DFT results

According to optB88-vdW//rev-vdW-DF2, MoO₂Cl₂ on NH-precovered Mo(110) (10.7 NH/nm²) (1.12 nm² cell) (remark: the same calculation in rev-vdW-DF2 missed its lab check on clean surfaces; the layer rearranges into a higher form than its reference, and a lower one may exist; it may split as it lands) has a change in adsorption energy relative to the clean surface (positive = weaker binding) of 2.21 eV.

According to rev-vdW-DF2, CH₃* on Ru(0001) at an EtCp precoverage of 1.9 nm⁻² (1.59 nm² cell) (remark: this method missed its lab check on clean surfaces; the clean surface's cell may differ in width) has a change in adsorption energy relative to the clean surface (positive = weaker binding) of 0.25 eV.